Calculated properties

crystal; space group; case; method; result; expt.
LiAgGa2S4; I-4; -; r2SCAN+rVV10; K0 59 GPa; -
AgAlGeSe4; I-4; temperature: 600, bands: hse06, carriers: holes, doping: 19; strained cells' levels (r2SCAN, without spin-orbit coupling); DP constant for holes 1.2 eV; -
La3Cu3Bi4; I-43d; -; HSEsol; mean atomic volume 24.7 Å³ per atom; -
Nb2N; Pnnm; spin-orbit: if heavy; phonons alone in r2SCAN, at 300 K; "resistivity due to electron-phonon scattering at 300 K 21.79 μΩ·cm; electronic mean free path ℓ at T = 300 K from r²SCAN, with any spin–orbit coupling correction included 5.1 nm"; Nb2N (β, hexagonal close-packed, P63/mmc): resistivity = 142 μΩ cm
Sn2SbTe2; R-3m; -; r2SCAN+rVV10; "ρ 6.31 g/cc; energy above the convex hull of competing phases 30 meV per atom; atomization energy per atom 3.14 eV/atom; N(EF) 0.10 per eV per atom"; -
PbHfTiSnO6; R3m; -; DFT (r2SCAN); magnetization M 0.00 Bohr magnetons per atom; -
KPt2S3; R-3m; -; optB86b-vdW; formation enthalpy -0.71 eV/atom; -
CsAu2Cd2; I4/mmm; (116) slab; r2SCAN+rVV10; surface energy per unit area 0.54 J m-2; -